Formula  Symmetry  Case  Theory  Remark  Result  measured
Sr8O7 (311)  Fm-3m  -  r2SCAN  may be polar  surface energy γ 0.8 J m⁻²  -
PbGeO4 (100)  I4_1/a  -  r2SCAN  perhaps lowered by a distortion  surface energy γ 0.9 J m⁻²  -
Cd6K12Te11  P1  -  r2SCAN  -  density 3.70 g/cm^3; energy above the convex hull of competing phases 37 meV per atom; cohesive energy per atom 2.43 eV atom⁻¹  -
TaTl3Te4  Pnma  -  r²SCAN+rVV10  -  compression modulus 16 GPa  -
NiNb7S16  P2/m  -  r²SCAN+rVV10  -  calculated VBM–CBM gap 0.0 eV  -
CuMg3AlTe5  P1  (001) surface  r²SCAN+rVV10  -  surface energy γ 0.5 J m⁻²  -
Ti4KO3N2  P-6m2  -  r²SCAN+rVV10  -  density 4.83 g/cm^3; cohesive energy per atom 6.32 eV atom⁻¹; total density of states (TDOS) at E_F 0.335 per eV per atom  -
β-selenium dioxide (110)  -  -  r²SCAN+rVV10  -  surface energy γ 0.4 J m⁻²  -
GaCdCuAgS4  I-4  -  r2SCAN  -  density 4.69 g/cm^3; energy above the convex hull of competing phases 63 meV per atom; cohesive energy per atom 3.34 eV atom⁻¹; total density of states (TDOS) at E_F 0.59 per eV per atom  -
AuNb3  P4/mmm  -  r2SCAN  -  magnetic moment per atom 0.0 Bohr magnetons per atom  -
potassium amide  P2_1/m  -  vdW-DF3-opt2  -  heat of formation -0.4 eV atom⁻¹  formation enthalpy -0.306 eV/atom (298 K)
Ti5Sc3BiO16 (001)  C2/m  -  r2SCAN  -  H2O adsorption energy -0.63 eV  -
GaRbH3  P2_1/c  -  r2SCAN  -  modulus of rigidity (G) 6 GPa; Young's modulus (Y) 15 GPa  -
MoLaO4  C2/c  -  r²SCAN+U  -  density 6.01 g/cm^3; energy above the convex hull of competing phases 10 meV per atom  -
MgSrB2O5  P2_1/c  -  r2SCAN  -  heat of formation -3.0 eV atom⁻¹  -
AlCsSi3P4  P2_1/m  -  vdW-DF-cx  -  heat of formation -0.4 eV atom⁻¹  -